tetragonal Ti3ZnAl2 in P4/mmm, No. 123, Si substitutional on Al, substituted fraction x = 1/18; LDA (remark: doubtful: it includes the strain energy of another functional's geometry); energy of substitution -0.43 eV
triclinic Mg2Pb4S3Se3 in P1, No. 1, As substitutional on S (site 2 of 3), substituted fraction x = 1/6; HSE (remark: doubtful: it includes the strain energy of another functional's geometry); energy of substitution 1.75 eV
rhombohedral Ta3W3Mo in R3m, No. 160, vanadium substitutional on Mo, substituted fraction x = 1/4; r2SCAN+rVV10; energy of substitution 0.32 eV
orthorhombic Sc2WBiO8 in Cmmm, No. 65, N substitutional on O (next to 2 Sc and 1 W), substituted fraction x = 1/16; r²SCAN; energy of substitution 4.97 eV
cubic BaSr3O4 in Pm-3m, No. 221, P substitutional on O (next to 6 Sr), substituted fraction x = 1/16; r²SCAN; energy of substitution 5.79 eV
hexagonal Hf4SbAs2P in P-6m2, No. 187, Sn substitutional on Sb, substituted fraction x = 1/4; r²SCAN; energy of substitution 0.74 eV
rhombohedral Ti3AlC in R-3m, No. 166, Cl substitutional on C, substituted fraction x = 1/7; PET-OMAD-S (machine-learned potential); energy of substitution 1.67 eV
orthorhombic MgHfPt2Bi2 in Fdd2, No. 43, Zr substitutional on Hf, substituted fraction x = 1/4; HSE (remark: doubtful: it includes the strain energy of another functional's geometry); energy of substitution -0.25 eV
tetragonal YTaGe in P4/nmm, No. 129, Ga substitutional on Ge, substituted fraction x = 1/8; HSE; energy of substitution 0.78 eV
monoclinic TiAl7 in C2/m, No. 12, Ta substitutional on Ti, substituted fraction x = 1/9; GGA-PBEsol; energy of substitution 0.24 eV
tetragonal Hf2Ti3CN4 in I4mm, No. 107, P substitutional on N (site 2 of 4), substituted fraction x = 1/20; SevenNet-0 (machine-learned potential); energy of substitution 3.92 eV
4Hc-TaSe2 in P63mc, C substituting for Se (site 1 of 4), 1 in 24; BEEF-vdW (remark: doubtful: it includes the strain energy of another functional's geometry); energy of substitution 2.41 eV